First-principles data

- MgHf2Ir3 in P4/mmm, (101) surface, 9.0 Å film: DFT (r2SCAN) work function Φ 3.69 eV
- Fe2Al in I41/amd, (001) surface, 11.2 Å film: DFT-PBEsol γ_surf 1.92 J/m^2
- Cs2Sb in Pnma, no. 62: DFT (r2SCAN) E_form -0.59 eV/atom
- Y2ScIrGa3Ge2 in Amm2, no. 38: hybrid DFT (HSE06) computed band-gap energy 0.00 eV
- Ca2HfPt7P3 in I-4m2, no. 119, neutral vacant Pt site (VPt) (site 1 of 4), 26-site supercell, all Δμ = 0 relative to the elemental phases: PET-OMat-S (machine-learned potential) formation enthalpy 2.17 eV
- Pt3Pd4Au in C2/m, no. 12, neutral vacant Pd site (VPd) (next to 3 Au, 4 Pd and 5 Pt), periodic cell with 32 atoms: hybrid DFT (HSE06) D(E) averaged from about 0.4 eV below to about 0.4 eV above E_F 1.020 states/eV per atom
- Ba2Ag2S2Se in C2/m, no. 12, (001) surface plane, thickness t = 17.8 Å: BLYP (remark: doubtful: it includes the strain energy of another functional's geometry) γ_surf 0.21 J/m^2
- IrNi5 in Amm2, no. 38, (010) surface plane, thickness t = 7.6 Å: hybrid DFT (HSE06) D(E) averaged from about 0.2 eV below to about 0.2 eV above E_F 0.219 states/eV per atom, spin polarization P close to the Fermi level 2.98 %, largest local spin magnetic moment μ_spin 1.260 μ_B
- NbSi2C3 in Cm, N substituting for C (next to 2 Nb and 2 Si), 1 in 15: DFT (r2SCAN) substitution energy E_sub -1.87 eV
- LaYCo2 in Amm2, (010) surface, 4.0 Å film: WC spin polarization P close to the Fermi level -44.17 %, largest local spin magnetic moment μ_spin 1.168 μ_B
- TiNbGe in P-62m, no. 189, (10-10) surface plane, thickness t = 5.9 Å: WC D(E) averaged from about 0.2 eV below to about 0.2 eV above E_F 1.278 states/eV per atom
- Ti2Ta2C3 in C2/m: DFT-PBEsol D(E) averaged from about 0.2 eV below to about 0.2 eV above E_F 0.314 states/eV per atom, G_VRH 150.1 GPa, Young's modulus (Voigt–Reuss–Hill average) 371.5 GPa, Poisson's ratio ν_H in the Hill approximation 0.238, speed of sound (longitudinal, polycrystalline) 6.635 km/s, v_t (polycrystal) 3.892 km/s
- Pt4NiAlCo4 in Cmmm, no. 65: EAM (force field) compression modulus 199 GPa
- BaCa3Al8 in Cm: r2SCAN+SOC D(E) averaged from about 0.4 eV below to about 0.4 eV above E_F 0.474 states/eV per atom
- Ru7Co5 in P3m1, no. 156: hybrid DFT (HSE06) (remark: not the ground state) D(E) averaged from about 0.4 eV below to about 0.4 eV above E_F 0.523 states/eV per atom, spin polarization P close to the Fermi level 4.81 %, largest local spin magnetic moment μ_spin 2.281 μ_B
- PdNi3 in C2/m: MEAM (force field) frequency of the lowest Γ-point optical mode (negative values denote imaginary frequencies) 142.6 1/cm
- HfZr2N3 in P2_1/m, no. 11: DFT (r2SCAN) Hf–neighbour distance averaged over the 6 closest atoms 2.246 Å
- Ti5Si in R32, no. 155, (10-10) surface plane, thickness t = 8.6 Å: DFT (LDA) work function Φ 3.38 eV
- ZrCoSi in Pnma, no. 62, Ga substituting for Si (GaSi), 1 of 8 replaced: DFT (LDA) (remark: doubtful: it includes the strain energy of another functional's geometry) substitution energy E_sub 1.09 eV
- RuGa in P4/mmm, neutral Ru-on-Ga antisite, under -1.5% of biaxial strain in the (001) plane, 32-atom cell, Ga-rich: PET-MAD-S 1.6 (machine-learned potential) formation enthalpy 2.38 eV
- Mn2Fe5 in P-1, no. 2, (001) surface plane, thickness t = 12.3 Å: hybrid DFT (HSE06) magnetization M 3.23 μB/atom
- NaCl-type ErS, (110) surface plane, thickness t = 9.7 Å: DFT-PBEsol (remark: not the ground state; doubtful: the cells may be in different spin or electronic states, so their differences needn't come from the stated change) D(E) averaged from about 0.2 eV below to about 0.2 eV above E_F 3.266 states/eV per atom
- Y4Co4InGa in C2: DFT (LDA) D(E) averaged from about 0.4 eV below to about 0.4 eV above E_F 0.913 states/eV per atom, spin polarization P close to the Fermi level -3.58 %, largest local spin magnetic moment μ_spin 0.156 μ_B
- ZrNb3CN3 in P3m1, no. 156, (11-20) surface plane, thickness t = 4.6 Å: r2SCAN+SOC D(E) averaged from about 0.2 eV below to about 0.2 eV above E_F 0.576 states/eV per atom